Calculated properties

According to PBE0, Bi<sub>3</sub>TlK<sub>2</sub>S<sub>6</sub> in C2/m (remark: doubtful: it includes the strain energy of another functional's geometry) has a formation energy referenced to the R-3m phases of TlBiS<sub>2</sub> and KBiS<sub>2</sub> of -2.500 meV/atom.